Compound	Symmetry	Functional	Splitting of the top two valence bands [eV]
CsAgAl$_2$Br$_8$	P-3	r2SCAN+rVV10	0.00
Sr$_2$ZnBiP	P2$_1$/m	r2SCAN+rVV10	0.59
Rb$_3$Sr$_2$SbO$_6$	C2/m	r²SCAN	0.01
Ba$_3$SbP	P2$_1$/c	r2SCAN+rVV10	0.00
Cs$_2$Pb$_2$Si$_2$O$_7$	P-3m1	r²SCAN	0.00
Sr$_4$SbSe$_2$Cl	I4/mmm	r2SCAN+rVV10	0.00
AgBi4F13	I-4	r²SCAN	0.00
C$_{10}$H$_{10}$O$_7$	P-1	r2SCAN+rVV10	0.00
Ba$_2$Y(BO$_3$)$_2$Cl	P2$_1$/m	r²SCAN	0.03
Ca$_4$MgS$_5$	Immm	r²SCAN	0.00
Bi2OS2	P4/nmm	r2SCAN+rVV10	0.00
Ba2Mg(BO3)2	R-3m	r²SCAN	0.23
CsNaPdSb$_2$	Cmcm	r2SCAN+rVV10	0.00
Pb12Ta9O20F29	I4/m	r²SCAN	0.01
NaMgAlCl$_6$	P-31c	r²SCAN	0.00
ZnGa$_3$ON$_3$	P1	r²SCAN	0.00